Calculations on an In atom (bonded to 6 O; 2.86 Å from the defect) at interstitial H (charge -1; as a hydroxyl; nearest metals In at 2.5 Å, In at 2.5 Å, In at 2.6 Å, In at 2.9 Å and In at 2.9 Å) in amorphous In-Zn oxide (In:Zn = 5:1) with HSE06 on r2SCAN geometries (remark: such values missed their lab check, which had only other elements; a learned potential made the glass; the structure isn't a minimum in HSE06; it may ionize in a larger cell; metals trap two of the electrons, and in HSE06 such forms are almost never as stable as charge +1; includes a lasting rearrangement of the glass) yield a C_Q(¹¹⁵In) of 407 MHz.

With r2SCAN, we obtain for an In atom (bonded to 5 O; 3.93 Å from the defect) at interstitial H (charge -1; as a hydroxyl; nearest metals Zn at 2.5 Å, Zn at 2.6 Å, Zn at 2.6 Å, In at 2.7 Å and In at 2.8 Å) in amorphous indium zinc oxide with an atomic In:Zn ratio of 2:1 (remark: such values missed their lab check, which had only other elements; a learned potential made the glass; it may ionize in a larger cell; metals trap two of the electrons, and in HSE06 such forms are almost never as stable as charge +1) a C_Q(¹¹⁵In) of -198 MHz and a quadrupolar asymmetry of 0.12.